When cubic Mg2Si (magnesium silicide) (Fm-3m, No. 225) is calculated with r2SCAN, the density is 2.011 g/cc, the average distance from each atom to its closest neighbor is 2.740 Å, the a-axis length is 6.328 Å and the average distance from the Si site to its 8 nearest neighbors is 2.740 Å. When it is measured, the density is 1.94 g/cm³ (300 K) and a = 6.338 Å (cubic).
When trigonal InN2Sc (P3m1, No. 156) (on the lattice of InGaN2) is calculated with PBE, the average distance from each atom to its closest neighbor is 2.072 Å and the average distance from the Sc site to its 4 nearest neighbors is 2.054 Å.
When tetragonal ClCsFRb (P4mm, No. 99) (+1.5% uniaxial strain along [110]) is calculated with PBE, the average transverse strain is -0.384 %.
When KCoInF6 (Imma) is calculated with PBE+U, the enthalpy of formation is -2.74 eV atom⁻¹.
We ran rSCAN on Ti3Mo3Si5 (Cm) (remark: doubtful: it includes the strain energy of another functional's geometry) and found that its enthalpy of formation is -0.32 eV atom⁻¹.
We ran GW (G0W0@PBE) on rock-salt lithium bromide (Fm-3m, No. 225) and found that its calculated min. direct gap is 7.172 eV. When it is measured, the band gap is 7.6 eV (NaCl structure).
When Ru3CoAl6 (P3m1) (+0.5% uniaxial strain along [1-100]) is calculated with PBEsol, the average transverse strain is -0.151 %.
We ran LDA on rhombohedral AlCr2NbSe6 (R3, No. 146) and found that its DOS within ~0.2 eV of E_F is 0.370 states/eV per atom, its spin polarization near the Fermi level is -23.69 % and its maximum local spin moment is 2.492 μB.
When V2S2SeTe (P3m1) is calculated with PBE+D3(BJ), the volume is 18.6 Å3/atom.
We ran PBE on InGaAl2O6 (R3) (+1.2% biaxial strain in the (0001) plane) and found that its a-axis length is 5.114 Å, its lattice parameter c is 13.62 Å, its density is 5.402 g/cc, its average distance from each atom to its closest neighbor is 1.944 Å, its shortest center-to-vertex distance in the Al coordination polyhedron is 1.896 Å and its first-shell Al bond distance (max.) is 2.027 Å.
We ran MACE-MPA-0+D3(BJ) (machine-learned potential) on tetragonal AlGa2N4Sc (P-42m, No. 111) and found that its bulk elastic modulus is 169 GPa.
We ran SevenNet-l3i5 (machine-learned potential) on δ-cesium lead iodide (+3.6% shear strain between [001] and [010]) and found that its strain-induced change in total energy is 0.777 meV/atom and its shearing stress (τ) is 0.143 GPa.
We ran PBEsol on InGaP2 (Pmn21) (-2% uniaxial strain along [100]) and found that its a-axis length is 3.909 Å, its unit cell dimension b is 8.023 Å, its lattice parameter c is 5.703 Å, its density is 4.577 g/cc, its average distance from each atom to its closest neighbor is 2.392 Å and its shortest center-to-vertex distance in the In coordination polyhedron is 2.507 Å.
We ran r2SCAN on trigonal Al2As6Ga3In (P3m1, No. 156) (-1% biaxial strain in the (11-20) plane) and found that its volume is 23.4 Å3/atom.
We ran LDA on Janus PtSSe (P3m1, No. 156) and found that its volume is 18.0 Å3/atom.
We ran r2SCAN on austenitic GaMnNi2 and found that its DOS within ~0.2 eV of E_F is 0.710 states/eV per atom, its ⟨v_F⟩ is 4.116 10⁵ m/s, its spin polarization near the Fermi level is -50.66 % and its maximum local spin moment is 3.659 μB. Experimentally, it has an ordered moment of 3.84 μB (L2_1 austenite, for Mn, neutron diffraction).
When AuCu3Ge4 (P2/m) (+3% uniaxial strain along [100]) is calculated with PBEsol, the first-shell Ge bond distance (max.) is 2.658 Å and the average transverse strain is -0.865 %.
We ran MACE-MPA-0+D3(BJ) (machine-learned potential) on BiSbTe2 (P3m1) (-1.2% uniaxial strain along [1-100]) and found that its volume is 33.1 Å3/atom.
We ran GW (G0W0@PBE) on cubic CaTiO3 (calcium titanate) (Pm-3m, No. 221) (on the lattice of SrTiO3) and found that its calculated min. direct gap is 3.774 eV. When unstrained CaTiO3 (orthorhombic perovskite, Pnma) is measured, the smallest direct gap is 3.5 eV (Gamma-Gamma, approximate).
When orthorhombic BiBrFe (Pmn2_1, No. 31) is calculated with PBEsol, the volume is 22.1 Å3/atom.
We ran LDA on orthorhombic As3CuHfTi (Pmm2, No. 25) and found that its DOS within ~0.2 eV of E_F is 0.455 states/eV per atom.
We ran r2SCAN on TiMo3N4 (P2/m) (+1.6% biaxial strain in the (001) plane, other dimensions held) and found that its DOS within ~0.2 eV of E_F is 0.444 states/eV per atom, its strain-induced change in total energy is 11.25 meV/atom and its average in-plane stress (tensile positive) is 11.35 GPa.
We ran PBEsol on tetragonal N2TiZr (P4/mmm, No. 123) and found that its enthalpy of formation is -1.85 eV atom⁻¹.
When CuF2 (Pbca) (+1% uniaxial strain along [100]) is calculated with optB88-vdW, the magnetization M is 0.00 μ_B/atom.
When tetragonal Co3Fe2Ni3 (P-4m2, No. 115) is calculated with SCAN, the magnetization M is 1.63 μ_B/atom.
We ran CHGNet 0.3.0 (machine-learned potential) on CuPt-ordered AlAs2Ga (+3% uniaxial strain along [0001], other dimensions held) and found that its lowest Γ-point phonon frequency excluding acoustic modes (imaginary reported as negative) is 34.35 1/cm.
When triclinic Br5Cl3HfTi (P1, No. 1) (-1.5% biaxial strain in the (001) plane) is calculated with PBE+D3(BJ), the volume is 28.6 Å3/atom.
We ran PBEsol on trigonal CCr3N3Ta (P3m1, No. 156) (+1.6% uniaxial strain along [0001], other dimensions held) and found that its lowest Γ-point phonon frequency excluding acoustic modes (imaginary reported as negative) is 142.8 1/cm.
When cubic Laves phase Co2Y is calculated with PBEsol, the DOS within ~0.2 eV of E_F is 1.330 states/eV per atom, the spin polarization near the Fermi level is -42.60 % and the maximum local spin moment is 0.985 μB.
We ran LDA on rhombohedral GaIn2N5Sc2 (R3m, No. 160) (-0.75% biaxial strain in the (0001) plane) and found that its volume is 11.0 Å3/atom.
We ran PET-OMat-S (machine-learned potential) on Mo2Cr2CN3 (P3m1) (+1.5% biaxial strain in the (10-10) plane) and found that its strain-induced change in total energy is 9.258 meV/atom and its average in-plane stress (tensile positive) is 10.16 GPa.
We ran PBEsol on HfV3Si8 (Amm2) (+0.75% uniaxial strain along [001]) and found that its volume is 13.6 Å3/atom.